Calculated properties

Ga₂SeTe (P-3m1)
functional: LDA
remark: doubtful: it includes the strain energy of another functional's geometry
relative energy vs. the P-6m2 ordering with 30% heteroatomic pairs: -0.003 meV atom⁻¹